Calculated properties

Within DFT-LDA, ordered Ca2NCl0.5I0.5 (No. 166) (remark: without LO-TO splitting) is found to have an ω_max(Γ) of 503 cm-1.
Within PET-OMat-S (machine-learned potential), ordered Ta2Mo0.5W0.5 (No. 65) is found to have a volume of 17.4 Å³/atom.
Within r2SCAN meta-GGA, Ba4N2HI (R-3m) is found to have a unit cell dimension a of 4.116 angstrom, a lattice constant c of 45.65 angstrom, a calculated density of 5.246 g/cm³ and a ⟨dNN⟩ of 2.931 angstrom.
Within PET-OMat-S+D3(BJ) (machine-learned potential), Br2ClY (No. 1) (remark: without LO-TO splitting) is found to have an ω_max(Γ) of 259 cm-1.
IrLiSSe (No. 160) was studied in vdW-DF2, where its direction-averaged hole mass mh (harmonic mean) equals 1.212 m0.
Within r2SCAN meta-GGA, ordered Ta0.5Nb2.5Co (No. 139) is found to have an elastic constant C33 of 285.5 GPa, an elastic constant C44 of 39.34 GPa, a Poisson's ratio (Voigt–Reuss–Hill average) of 0.401, a polycrystalline P-wave velocity of 5.075 km/s, a vt (polycrystal) of 2.065 km/s and a Debye temperature (elastic) of 275.9 K.
Zr2AuCu (Pmm2) was studied in DFT (PBEsol), where its wavenumber of the lowest-lying optical phonon at the Brillouin zone centre (negative if imaginary) equals 69.90 cm-1.
MnP-type tungsten phosphide (No. 62) (+4.5% biaxial strain in the (001) plane) was studied in DFT-LDA, where its N(E) within ~0.2 eV of EF equals 0.516 states/eV per atom.
Within r²SCAN0, ordered Cd0.4Hg0.6S0.2Te0.8 (No. 160) is found to have a calculated E_gap of 0.97 eV.
AuLiO2 (No. 63) was studied in AM05 (remark: doubtful), where its direction-averaged hole mass mh (harmonic mean) equals 1.796 m0.
Within HSE06 hybrid DFT, Pt5V (No. 65) is found to have a calculated E_gap of 0.00 eV.
BiCl6Fr (No. 148) was studied in DFT (PBEsol), where its bulk modulus K equals 8 GPa.
Within DFT (PBEsol), CoCuGe2Hf2 (No. 156) is found to have a formation energy per atom of -0.64 eV/atom.
Within DFT (PBEsol), AlScSn (No. 139) (remark: without LO-TO splitting) is found to have an ω_max(Γ) of 300 cm-1.
Within DFT (PBEsol), CLiNS (No. 160) is found to have a direction-averaged hole mass mh (harmonic mean) of 1.359 m0, a Hill-averaged shear modulus GH of 4.98 GPa, an aggregate Young's modulus Y (VRH) of 13.51 GPa, an elastic constant C11 of 17.00 GPa and an elastic constant C12 of 10.92 GPa.
Within r²SCAN+D3(BJ), MoS2Se2V (No. 156) (at 4 GPa) (remark: without LO-TO splitting) is found to have an ω_max(Γ) of 447 cm-1.
PdS3Sn (No. 12) was studied in rVV10, where its direction-averaged hole mass mh (harmonic mean) equals 1.709 m0, its Hill-averaged shear modulus GH equals 12.83 GPa, its aggregate Young's modulus Y (VRH) equals 33.82 GPa, its highest Γ-point phonon frequency of the simulation cell equals 355.8 cm-1 and its Poisson's ratio (Voigt–Reuss–Hill average) equals 0.319.
In2TeSe (Cm) (+1% uniaxial strain along [010]) was studied in HISS+SOC, where its calculated E_gap equals 1.24 eV.
AlIn5P4Sb2 (No. 156) was studied in WC (remark: doubtful: it includes the strain energy of another functional's geometry), where its formation energy per atom equals -0.15 eV/atom.
BaN2Sn (No. 122) was studied in PET-OMAD-S (machine-learned potential), where its volume equals 18.3 Å³/atom.
Within vdW-DF-cx, Ta3Nb5Au2 (Amm2) (at 2 GPa) is found to have a calculated E_gap of 0.00 eV.
Within DFT (PBEsol), Hg2S4SnZn (No. 121) is found to have a direction-averaged hole mass mh (harmonic mean) of 0.593 m0.
4H-germanium (No. 194) (started as P63/mmc) was studied in PET-OMAD-S (machine-learned potential), where its E − E(diamond structure) equals 2.75 meV/atom.
KO2Y (No. 194) was studied in r²SCAN+D3(BJ)-ATM, where its wavenumber of the lowest-lying optical phonon at the Brillouin zone centre (negative if imaginary) equals 55.04 cm-1, its mean clamped-ion dielectric constant equals 3.349, its static refractive index n(0) averaged over directions equals 1.830 and its linear birefringence (e-ray index minus o-ray index) equals -0.133.